Computed values

C₃GeSi₂ (P3m1, trigonal) by DFT-PBE → E_form 0.13 eV per atom
NiPt₂ (Fm3̄m, cubic) by DFT (LDA) → wavenumber of the lowest-lying optical phonon at the Brillouin zone centre (negative if imaginary) 130.6 cm-1
ordered Si₂.₅Ge₀.₅C₂ (R3m, rhombohedral) by rVV10 (remark: doubtful: the cells may differ in a second way, such as a distortion that only some of them made, so their differences needn't come from the stated change) → DOS near E_F (about ±0.2 eV) 0.184 states/eV per atom
Y2ScInN4 (P2/m), -2.4% biaxial strain in the (001) plane by GW (G0W0@PBE) → theoretical minimum vertical band gap 1.294 eV